Simulation summary

| compound | case | method | remark | uncorrected OH incorporation energy at the interface, relative to the stoichiometric interface and to O2 and H2 at 0 K [eV per OH added] |
|---|---|---|---|---|
| a shorted capacitor of polar (Pca21) Hf0.5Zr0.5O2 (001) between RuAl(110) electrodes | 8 cation planes thick, ordered alloy, CsCl-type RuAl strained to fit the film, abrupt single-domain model, polarization counted from cubic fluorite, with 1/2 O added and 1/2 H added for each outermost cation at its top interface, polarized away from the top interface | r2SCAN+rVV10 | not checked against measurements; includes any change in the interface's reconstruction | -4.24 |